Calculated properties

1. Al5As4P in I-4: DFT-PBEsol atomic volume 22.4 Å³/atom